DFT results

Zn5Se4S [R3m] by hybrid DFT (HSE06) → formation enthalpy -0.89 eV per atom
NiSeO4 [Cmcm] by DFT (r2SCAN) → elastic shear modulus 50 GPa, Young's modulus 126 GPa